| compound | symmetry | case | functional | E_f [eV] |
|---|---|---|---|---|
| Fe3Co2 | I4/mmm | neutral vacant Fe site (VFe) (next to 4 Co and 4 Fe), 25-atom cell, Fe-rich | r²SCAN | 2.5 |